[RPA@PBEsol//r2SCAN+rVV10] SiMe3Cl adsorbed on hydroxylated monoclinic HfO2(-111), with 2.3 terminal OH and 2.3 bridging OH per nm², non-dissociative adsorption, θ = 0.76 nm⁻² (remark: not checked against measurements; at best metastable, as a reacted form is lower in r2SCAN+rVV10): binding energy to the surface (negative if bound) = -0.64 eV
[ωB97M-V//PBE0-D3(BJ)] the gas-phase reaction Hf(iBu)Cl3 → HfCl3 + iBu (remark: not checked against measurements): bond strength as the dissociation enthalpy at T = 298 K = 310.8 kJ/mol, reaction Gibbs energy, ΔrG, at T = 298 K and p = 1 bar = 254 kJ/mol, reaction Gibbs energy, ΔrG, at T = 500 K and p = 1 bar = 214 kJ/mol, reaction Gibbs energy, ΔrG, at T = 700 K and p = 1 bar = 174 kJ/mol
[HSE06 on r2SCAN geometries] low-density amorphous structure of InGaZnO₄ at 5.53 grams per cubic centimetre, O atom (bonded to 3 In; to 4 In without the defect; 2.37 Å from the defect) at an O vacancy holding two H (charge +2; as one H on metal and a hydroxyl; the missing O was bonded to 3 In and 1 Ga; nearest metals Ga at 1.9 Å, In at 2.3 Å, In at 2.4 Å, In at 2.6 Å and In at 3.5 Å) (remark: such values missed their lab check; a learned potential made the glass; includes a lasting rearrangement of the glass; the sign means little, as η is near 1): ¹⁷O quadrupolar coupling constant C_Q = 4.92 MHz
[LAK on r2SCAN geometries] indium gallium oxide (amorphous, 3 In per 1 Ga), In atom (bonded to 6 O; 2.87 Å from the defect) at interstitial H (charge -1; as H on metal; nearest metals In at 1.8 Å, In at 2.0 Å, Ga at 2.4 Å, In at 2.9 Å and In at 3.5 Å) (remark: such values missed their lab check, which had only other elements; a learned potential made the glass; usually not the lowest form at this charge; includes a lasting rearrangement of the glass): nuclear quadrupole interaction constant C_Q(¹¹⁵In) = -121 MHz
[a collision-limit estimate on r2SCAN-D4//PBE0-D3(BJ)] gas-phase reaction TaCl4(StBu) → TaCl4 + StBu (remark: not checked against measurements): maximum possible log10 k∞ at 200 °C, k∞ in s⁻¹ = -9.5, maximum possible log10 k∞ at 300 °C, k∞ in s⁻¹ = -4.4, maximum possible log10 k∞ at 400 °C, k∞ in s⁻¹ = -0.9
[r2SCAN on HSE06 geometries] h-BN (P6₃/mmc, #194), C on the B site (C_B), at the measured lattice, charge 0, spin 1/2, about C3v symmetry, nucleus: B with 3 N at 1.44 to 1.45 Å, 3.54 Å from the atom with the most spin, mean of 3 alike (remark: in a test radical the isotropic part was over 25% off the all-electron value): isotropic hyperfine parameter a for ¹¹B = 0.10 MHz, dipolar hyperfine coupling T of ¹¹B (A∥ = a_iso + 2T) = 0.52 MHz
[transition-state theory on rev-vdW-DF2//r2SCAN+rVV10] dried non-crystalline SiO₂ featuring exposed, strained Si sites and free OH groups at an areal density of 1.4 nm⁻², reaction SiH4 → SiH3* + H*, 10 Pa gas pressure, 1.45 nm² cell (remark: this method missed its lab check on sticking probabilities; one patch of a glass that a learned potential made; the slab has a lower form; with estimated vibrations): log10 of the rate constant from the adsorbed state in s⁻¹ at 250 °C = 7.1
[HSE06] Si, vacancy-F pair (V_Si–Fᵢ), lowest-energy configuration for each charge state (remark: it may have changed its form): formation enthalpy change ΔHf of the defect (q = +1, EF = E_VBM) at +1.5% hydrostatic volumetric strain = -28 meV, change in defect formation energy at -2% biaxial strain in the (001) plane, most favorable orientation, charge state +1, Fermi level at the VBM = -335 meV, ΔE_form (-1% strain, uniaxial stress ∥ [110], q = +1, EF at VBM, most stable orientation) = -73 meV, ΔE_form (+1% strain, uniaxial stress ∥ [110], q = +1, EF at VBM, most stable orientation) = -22 meV
[scalar-relativistic r2SCAN] isolated neutral Lu–Tl diatomic system, collision: head-on, energy: CM frame, electronic state: lowest found (remark: not checked against measurements; lacks spin-orbit coupling, which matters here): r_min(E = 1 eV) = 2.222 angstrom, r_min(E = 3 eV) = 2.084 angstrom, r_min(E = 10 eV) = 1.841 angstrom, r_min(E = 30 eV) = 1.570 angstrom, r_min(E = 100 eV) = 1.267 angstrom
[HSE06-D3(BJ)//r2SCAN+rVV10] amorphous Al2O3 with 7.2 OH per nm², reaction O-[C2H5]* + MoCl5 → O-MoCl4* + [C2H5]Cl at a full inhibitor layer of iodoethane (bound by EtI + H* → C2H5* + HI; 4.5 per nm²), 1.11 nm² cell (remark: not checked against measurements; one patch of a glass that a learned potential made; the slab has a lower form): final-state energy with products adsorbed, relative to reactants at infinite separation = -0.89 eV, net reaction energy with reactants and products at infinite separation = -2.04 eV
[PBE0-D3(BJ)//ωB97X-D3(BJ)] gas-phase dissociation BMeBr → BMe + Br (remark: not checked against measurements): BDE at 0 K = 3.60 eV
[r2SCAN on r2SCAN+rVV10 geometries] pristine rutile SnO₂(110), O atom (in ClMoO2; bonded to Mo) of the adsorbed product of the step MoO2Cl2 → MoO2Cl* + Cl*, adsorbate coverage of 0.78 per nm² (remark: the product may have lower forms): Bader atomic charge q(O) in the electronic ground state = -0.70 e
[r2SCAN+rVV10] one Li atom on free-standing graphene with a divacancy whose 4 rim atoms are replaced by N and O in turn, where it lands (remark: this method missed its lab check): distance from the sheet's mid-plane = 0.01 angstrom
[r2SCAN+rVV10] wurtzite Al₀.₇₅Sc₀.₂₅N doped with Hf (6.25% of cation sites), charge-compensated by cation vacancies (2.08% of cation sites), (0001) film, εxx = εyy = -1%, single SQS cell (Al₃₂Sc₁₂Hf₃N₄₈): density = 3.986 g cm⁻³, effective polar phonon frequency perpendicular to c = 620 cm-1, effective polar phonon frequency (∥ c) = 460 cm-1
[binary-encounter-Bethe (BEB) theory on Hartree-Fock orbitals with an ωB97M-V threshold] gaseous SnEtCl3, name: trichloro(ethyl)tin (remark: not checked against measurements): total cross section for ionization by electron impact at 12 eV = 0.155 Å², total cross section for ionization by electron impact at 15 eV = 1.71 Å², total cross section for ionization by electron impact at 20 eV = 5.95 Å², total cross section for ionization by electron impact at 30 eV = 11.8 Å², total cross section for ionization by electron impact at 50 eV = 16.6 Å², total cross section for ionization by electron impact at 70 eV = 17.4 Å²
[LAK + Landauer transport] Mo(110)/TaN/Mo(110) heterostructure with bcc Mo and a melt-and-quench TaN layer of about 10 Å, minimum-energy sample out of 3 small ones, bottom layer first, close-packed directions ∥ (remark: the same calculation in r2SCAN missed its lab check on sharp joins of pure metals; a learned potential made the glass): areal resistance = 4.69 fΩ m², mean electron reflectance = 84.0 %, Landauer G/A = 0.1789 ×10¹⁵ S/m²
[r2SCAN+rVV10//rev-vdW-DF2] chain-C6 adsorbed on Al-terminated Al3Ti(110), chain-C6: a chain of bare carbon atoms (remark: the same calculation in rev-vdW-DF2 missed its lab check): energy of formation from CH₄(g) and H₂(g) = 11.27 eV
[r2SCAN+rVV10] OH-terminated amorphous TiO₂ (4.1 OH nm⁻²), reaction [C5H7O2]* + HfCl4 → Cl* + [C5H7O2]HfCl3* at a full inhibitor layer of acetylacetone (enol) (bound by Hacac + OH* → C5H7O2* + H2O; 2.0 per nm²), less one molecule per cell,, 1.46 nm² periodic slab model (remark: not checked against measurements; one patch of a glass that a learned potential made): final-state energy with products adsorbed, relative to reactants at infinite separation = -1.20 eV
[r2SCAN (VASP)] Al (Fm3̄m, #225), Rh replacing Al at the coherent twin interface with (111) twin plane, vs. its position in the bulk host (remark: not checked against measurements): E_seg (hexagonal stacking, 0.0 Å from the fault midplane) = 0.015 eV, relative energy of the site with local cubic stacking at a distance of 2.3 Å from the middle of the fault = 0.149 eV, relative energy of the site with local cubic stacking at a distance of 4.6 Å from the middle of the fault = -0.021 eV, relative energy of the site with local cubic stacking at a distance of 6.9 Å from the middle of the fault = 0.013 eV
[B2GP-PLYP-D3(BJ)//ωB97X-D3(BJ)] the gas-phase dissociative electron attachment e⁻ + Rh(OMe)3 → Rh(OMe)2 + OCH3⁻ (remark: not checked against measurements): thermochemical threshold at 0 K = 0.98 eV
[rev-vdW-DF2] the reaction cyclo[C(C(CH2)(CH3))CHCHC(CH3)CHCH]* + O* → cyclo[C(C(CH2)2)CHCHC(CH3)CHCH]* + OH* on Ru(10-15) (remark: not checked against measurements): energy of reaction with all species adsorbed separately = 0.03 eV
[r2SCAN] magnesium oxide MgO, B-H pair (B_Mg–Hᵢ), charge +2, Cs symmetry, local vibrational mode: the 7th highest of 7, a bend or wag of H across its bond to O: harm. freq. = 748 cm-1
[r2SCAN+rVV10] β-Si₃N₄(0001) with 6.0 surface NH₂ and 6.0 surface NH species per square nanometre, reaction N-H* + SiH2(NEt2)2 → N-SiH2(NEt2)* + HNEt2 (first ligand exchange), 1.50 nm² simulation cell (remark: this method missed its lab check on barriers): activation barrier relative to the adsorbed state = 1.17 eV, transition-state energy relative to the separated reactants = 0.52 eV, activation energy of the reverse reaction starting from the adsorbed products = 1.31 eV, overall activation energy, largest rise from any state to a later one, with desorption included = 1.17 eV
[HSE06 + Boltzmann transport with a constant mean free path] intermetallic LaHg₃ (P6₃/mmc, #194), r2SCAN-optimized geometry (remark: not checked against measurements): orbital MR (B ⊥ I, Bλ = 100 T nm, three-axis average) = 2.8 %, orbital MR (B ⊥ I, Bλ = 1000 T nm, three-axis average) = 73 %, longitudinal Lorentz-force magnetoresistance Δρ/ρ0 (three-axis mean, B × mean free path = 100 T nm) = 1.5 %, longitudinal Lorentz-force magnetoresistance Δρ/ρ0 (three-axis mean, B × mean free path = 1000 T nm) = 26 %